{"formula": "amorphous SiO2 surface with an OH density of 4.1 nm⁻²", "case": "reaction [C4H12NSi]* + Mo(CO)6 → [C4H12NSi]Mo(CO)5* + CO at a full inhibitor layer of bis(dimethylamino)dimethylsilane (bound by SiMe2(NMe2)2 + H* → SiC4H12N* + C2H7N; 2.1 per nm²), 1.45 nm² surface unit cell, gas-phase pressure of 10 Pa", "xc": "transition-state theory on HSE06-D3(BJ)//r²SCAN+rVV10", "remark": "not checked against measurements; one patch of a glass that a learned potential made; the slab has a lower form; with estimated vibrations", "log10 of the net turnover frequency in s⁻¹ at 150 °C, neglecting competing reactions": -14.3, "log10 of the net turnover frequency in s⁻¹ at 250 °C, neglecting competing reactions": -11.6, "log10 of the net turnover frequency in s⁻¹ at 350 °C, neglecting competing reactions": -9.7}